First-principles data

Calculations on an M-phase (P21/c) HfO2 (100) film with 8 layers of metal ions and vacuum on both sides (no adsorbates) with r2SCAN+rVV10 (remark: not checked against measurements; the k-mesh can miss a band edge) yield an electron affinity from the bulk CBM, averaged over both surfaces of 3.37 eV.